gaseous Ru(cod)⁻, doublet, anion of: (1,5-cyclooctadiene)ruthenium | ωB97X-D3(BJ) (remark: more diffuse functions might bind the anion more) | shortest Ru-C distance (center to ligand): 2.028 Å | longest Ru-C distance (center to ligand): 2.045 Å
B4 ZnO, Be_Zn defect | r2SCAN meta-GGA | Bader charge of the Be atom (defect charge 0): 1.77 e
a 5-atom Mo cluster on Ru(0001), lowest heaped or upright form | r2SCAN+rVV10 | shortest Mo-Mo distance within the cluster: 2.40 Å | shortest distance to a surface Ru atom: 2.44 Å | net Bader charge on the cluster: 1.51 e | net Hirshfeld spin moment on the cluster: 0.0 μB | adhesion energy against the free cluster frozen in this shape (positive if bound): 16.07 eV
NH3 attack on a Hf(OH)3-OHf(OH)3 cluster representing HfO2 with Hf–O bond rupture in aqueous medium, 3 further explicit waters, etchant at 1 mol/L, a path on which the metal first binds the new group | ωB97M-V/SMD//B3LYP-D4 (remark: this method missed its lab check; includes the metal's uptake of water; the metal may hold too few waters; forms with a further bridge, which can be much lower, were left out) | electronic energy of the reactant complex relative to the separated reactants: -167.1 kJ/mol | electronic energy of the first transition state relative to the separated reactants (Hf-N forms): -137.2 kJ/mol | electronic energy of the intermediate relative to the separated reactants (with the bond whole and a new group other than water on the metal): -193.4 kJ/mol | electronic energy of the second transition state relative to the separated reactants (Hf-O breaks): -130.7 kJ/mol | electronic energy of the product complex relative to the separated reactants: -137.6 kJ/mol